Sn3C6Si in R3m, rhombohedral; DFT (PBEsol); theoretical bandgap energy: 0.00 eV
Ca2PF in Pmmn, orthorhombic; SevenNet-l3i5 (machine-learned potential); formation energy from the elements: -2.15 eV atom⁻¹
SnZrHf2Se8 in P3m1, trigonal, sheared by +1.2% between the [11-20] and [0001] axes; r2SCAN+D3(BJ); lowest Γ-point phonon frequency excluding acoustic modes (imaginary reported as negative): 14.14 1/cm
Mo4V2C3 in P31m; hybrid DFT (HSE06); volume per atom: 11.7 Å³ per atom
SnAlNaTe4 in I-4, tetragonal; DFT (LDA); formation energy from the elements: -0.40 eV atom⁻¹
rubidium chloride (RbCl) in R3m, rhombohedral; DFT (LDA); ΔE relative to the B1 phase: 22.55 meV atom⁻¹
Sn2AsSe in R-3m, rhombohedral, at the lattice parameters of Sn2AsTe; HISS; theoretical bandgap energy: 0.00 eV
magnesium cyanamide (MgCN2) in R-3m, rhombohedral, -2% (0001) biaxial strain; DFT (PBEsol); strain energy: 5.282 meV atom⁻¹; average in-plane stress (tensile positive): -3.815 GPa